When Al7SiP6As2 (P1) (near configuration) is calculated with r²SCAN, the shortest Si···Si pair distance d_min is 3.733 angstrom.
When Al16P10SiAs5 (Cc) (dopants far apart) is calculated with r²SCAN, the shortest Si···Si pair distance d_min is 7.534 angstrom.
When Ni7SiAl8 (I4/mmm) (near configuration) is calculated with r²SCAN, the shortest Si···Si pair distance d_min is 3.141 angstrom.